Calculated properties

Sc2CBr2 (R-3m) by QSGW -> computed VBM–CBM gap 2.22 eV
LaTh2 (P6/mmm), (11-20) surface plane by PBE -> surface energy per unit area 0.87 J m⁻²
Pb2LaF7 (I4/mmm) by HSE06 -> computed smallest valence-to-conduction band separation at the same k-point 6.11 eV
KNaLaTaO5 (P4/nmm) by r2SCAN -> atomic volume 15.5 Å3/atom
BaInGeH (P3m1) by r²SCAN+rVV10 -> E_f -0.54 eV atom⁻¹
NaNbN2 (I-42d) by r2SCAN -> computed smallest valence-to-conduction band separation at the same k-point 2.94 eV
MgGeS3 (Cc) by r2SCAN -> E_f -0.87 eV atom⁻¹
surface with F–Si(O)–Si–H dimers under +1% strain by PBE -> destabilisation due to strain and steric congestion 0.85 eV per dimer, E_ion 5.69 eV